Calculations on Sc₃Sb₂Se (Immm, No. 71) with PBEsol yield an elastic Debye temperature θD of 329.0 K.

With PBEsol, we obtain for InGa4Sb5 (Imm2) an elastic Debye temperature θD of 240.0 K.

Calculations on Ag₂SiTe₃ (P2₁/c, No. 14) with PBEsol yield an elastic Debye temperature θD of 159.3 K.

With PBEsol, we obtain for NaGeNO (Pmmn) an elastic Debye temperature θD of 637.4 K.

Calculations on FeGa (Pm-3m) with PBEsol yield an elastic Debye temperature θD of 468.5 K.

With r2SCAN, we obtain for AuBiW2O8 (P-1) an elastic Debye temperature θD of 302.4 K.

With PBEsol, we obtain for AgCu₂Pt (P-6m2, No. 187) an elastic Debye temperature θD of 307.3 K.

With HSE06, we obtain for IrAgCu₃ (Cm, No. 8) an elastic Debye temperature θD of 319.9 K.

With HSE06, we obtain for VPd (P4/mmm) an elastic Debye temperature θD of 451.3 K.

With r2SCAN, we obtain for TaWRu₄ (Cmmm, No. 65) an elastic Debye temperature θD of 334.9 K.

Calculations on MgNbGa₂ (P4/mmm, No. 123) with PBEsol yield an elastic Debye temperature θD of 381.8 K.

Calculations on Mg₃PI₃ (Pm, No. 6) with PBEsol yield an elastic Debye temperature θD of 161.0 K.

Calculations on Ba4SbTe2I (I4/mmm) with PBEsol yield an elastic Debye temperature θD of 166.6 K.

With SevenNet-0 (machine-learned potential), we obtain for Ge7C (Cm) (remark: doubtful: it relaxed to a cell whose proportions differ from the given one's by over 8%) an elastic Debye temperature θD of 226.2 K.

Calculations on PdAl₂ (P-62m, No. 189) with MEAM (force field) yield an elastic Debye temperature θD of 363.5 K.

Calculations on NiAu₂Zn (P4mm, No. 99) with PBEsol yield an elastic Debye temperature θD of 179.4 K.